DFT results

Q: What does r2SCAN meta-GGA give for (01-12) cleavage of Y (P6₃/mmc, No. 194) (remark: this method missed its lab check; a lower, probably false magnetic state was set aside; leaves out plastic flow and lattice trapping)?
A: The Griffith K_Ic for the least tough crack-front direction is 0.372 MPa m^0.5 and the highest mode-I Griffith critical stress intensity K_G among all crack-front directions is 0.381 MPa m^0.5.